Computed values

At the GGA-PBEsol level, C (Fd-3m) shows a median energy of optical excitations of 11.17 eV.
According to LDA, bismuth replacing niobium (BiNb) in trigonal niobium monosulfide (P3̄m1) (1 out of 18) (remark: doubtful: it includes the strain energy of another functional's geometry) has a ΔE_sub of 4.95 eV.
At the HSE level, a neutral missing oxygen atom (VO) (site 4 of 4) in monoclinic MgCrP₂O₇ (C2) (periodic cell with 33 atoms) shows a mean outward relaxation of the nearest neighbours around the defect of 0.121 Å and a largest displacement of a host atom of 1.162 Å.
At the GFN1-xTB (tight binding) level, Te substituting for S (next to 1 Mo and 2 Nb) in a sheet of NbMoS2Se2 (1 in 12) shows a density of states N(E) averaged over approximately E_F ± 0.4 eV of 0.616 states/eV per atom.